Computed values

According to B3LYP, Sr-site Y (15-fold site) in orthorhombic Sr₂GeO₄ in Ama2, no. 40 (1 in 8) has a theoretical largest gap near EF of 2.501 eV, a theoretical ε(lowest unoccupied) − ε(highest occupied) of 1.865 eV, a total magnetic moment per cell of 1 Bohr magnetons and a maximum local spin moment of 0.216 Bohr magnetons.
According to HSE06, P-site C in tetragonal Li₅PS in P4/mmm, no. 123 (1 in 8) has a theoretical largest gap near EF of 1.310 eV, a theoretical ε(lowest unoccupied) − ε(highest occupied) of 0.000 eV, a total magnetic moment per cell of 1 Bohr magnetons and a maximum local spin moment of 0.309 Bohr magnetons.
At the LDA (VWN) level, tetragonal V₃Cr in P4/mmm, no. 123 shows a DOS near EF (about ±0.4 eV) of 1.348 states/eV per atom.
According to HSE06, Nb-site Hf (site 2 of 2) in orthorhombic NbRh in Pmma, no. 51 (1 in 12) (remark: doubtful: the cells may differ in a second way, such as a distortion that only some of them made, so their differences needn't come from the stated change) has an energy of substitution of -1.24 eV.
At the SCAN+rVV10 level, the (112̄0) hexagonal ordered LiBaP₀.₅Sb₀.₅ surface in P6̄m2, no. 187 (7.0 Å film) shows an ionisation energy of 3.03 eV.
At the optB88-vdW level, the (11-20) surface of CsCaSbBr6 in P312 (14.7 Å film) (remark: doubtful: it includes the strain energy of another functional's geometry) shows a surface energy σ of 0.24 J/m^2.
According to MACE-MPA-0 (machine-learned potential), Cu-site Au in tetragonal Ti₂CuSn in P4/mmm, no. 123 (1 in 8) has an energy of substitution of -0.51 eV.
According to HSE06, rhombohedral CsIBr₂ in R3̄m, no. 166 has an average electron effective mass of 0.77 mₑ.
At the LDA level, the (101̄0) rhombohedral K₂AgNiBr₆ surface in R3̄, no. 148 (6.3 Å film) (remark: doubtful: it includes the strain energy of another functional's geometry) shows a surface energy σ of 0.33 J/m^2.
According to HSE06, the (100) surface of Ca2MgSe3 in Immm (4.0 Å film) has a theoretical lowest direct bandgap of 3.249 eV.
At the PBEsol level, monoclinic ordered Sr₀.₅Ca₀.₅LaAgTe₃ in Pm, no. 6 shows a polycrystalline transverse sound velocity of 1.827 km/s, a ΘD (elastic) of 192.3 K and a hole effective mass (harmonic mean over directions) of 0.374 mₑ.
At the HSE06 level, the (010) monoclinic Al₂Ge₂O₇ surface in P2₁/c, no. 14 (9.6 Å film) shows a theoretical bandgap energy of 4.80 eV.
According to r²SCAN+D3(BJ), Sb substituting for Mg (site 2 of 3) in Mg5Zn3O8 in P2/m (1 in 10) (remark: doubtful: a missing or small moment may come from starting with too little spin, or none) has an energy of substitution of 8.75 eV.
At the PBEsol level, Sn-site Mg in hexagonal Cu₃Sn in P6₃/mmc, no. 194 (1 in 6) shows a DOS near EF (about ±0.4 eV) of 0.290 states/eV per atom.
According to LDA, the (100) orthorhombic ordered Hg₀.₂Zn₀.₈Te surface in Imm2, no. 44 (8.7 Å film) (remark: doubtful: it includes the strain energy of another functional's geometry) has a surface energy σ of 0.36 J/m^2.
According to HSE06, O substituting for N in Ba2IrGaN in P4/mmm (25% O) (remark: doubtful: the cells may differ in a second way, such as a distortion that only some of them made, so their differences needn't come from the stated change) has a DOS near EF (about ±0.4 eV) of 0.464 states/eV per atom.
According to r²SCAN+SOC, Bi-site Sb in monoclinic La₄GeBiTe₂ in P2/m, no. 10 (1 in 4) (remark: doubtful: it includes the strain energy of another functional's geometry) has an energy of substitution of -0.60 eV.
At the r²SCAN level, the (112̄0) hexagonal ScVB₄ surface in P6/mmm, no. 191 (6.0 Å film) shows a surface energy σ of 3.40 J/m^2.
At the MS0 level, the (112̄0) trigonal TiRu₃Al₂ surface in P3̄m1, no. 164 (8.5 Å film) shows a DOS near EF (about ±0.2 eV) of 0.624 states/eV per atom.
At the HSE06 level, N-site O (site 4 of 6) in orthorhombic Sc₂In₃AlN₆ in Pmm2, no. 25 (1 in 12) shows a theoretical ε(lowest unoccupied) − ε(highest occupied) of 0.000 eV.
According to LDA, orthorhombic MgZn₂S₂Se in Imm2, no. 44 has an average electron effective mass of 0.16 mₑ.
According to HSE06, KNaCu2Te2 in P-3m1 has an average volume per atom of 26.7 Å3/atom.
According to HSE06, the (010) monoclinic Cd₂ZnTe₃ surface in Cc, no. 9 (20.2 Å film) has an ionisation energy of 5.74 eV.
At the rVV10 level, a freestanding sheet of monoclinic MgPb₂I₆ in C2/m, no. 12 (3 layers) shows an electron affinity χ of 3.78 eV.